formula	space group	system	functional	remark	result
RuTlF6	R-3m	(11-20) surface, 3.9 Å film	r2SCAN	-	valence band maximum below the vacuum level 8.19 eV
Zr4CO	Pnc2	neutral Zr interstitial, 24-atom cell	HISS	-	N(E) within ~0.4 eV of EF 0.416 states/eV per atom
Y4GeBiSe2	P2/m, monoclinic	neutral Se self-interstitial, 32-atom simulation cell, with respect to the elemental phases	rev-vdW-DF2	doubtful: it includes the strain energy of another functional's geometry	E_form 0.54 eV
CsYbS2	P63/mmc, hexagonal	-	r2SCAN	-	N(E) within ~0.4 eV of EF 2.661 states/eV per atom
Rb3AuI2	I4/mmm, tetragonal	(100) facet, 7.6 Å slab	r2SCAN	-	electron affinity χ 1.82 eV
LaBiAl2O6	R3	neutral Bi-on-Al antisite (site 2 of 2), 40-atom cell, from the pure elements	HSE06	-	E_form 9.94 eV
Sr8N4O	F-43m	-	MACE-MPA-0+D3(BJ) (machine-learned potential)	-	volume per atom 24.1 Å3/atom
CdI2	-	free-standing 2D crystal	HSE06	-	valence band maximum below the vacuum level 7.03 eV
Mg3YZn3	P63/m	neutral Y vacancy, 28-atom cell	HSE06	-	N(E) within ~0.4 eV of EF 0.382 states/eV per atom
δ-Pd2Al3	-	-	HSE06	-	N(E) within ~0.4 eV of EF 0.197 states/eV per atom
Nb3SnS6	P6322, hexagonal	neutral Nb self-interstitial, 40-site supercell	PBEsol	-	N(E) within ~0.4 eV of EF 0.306 states/eV per atom
Ca2AgCu3P4	P-4m2, tetragonal	-	TASK	doubtful	k (589 nm) 1.240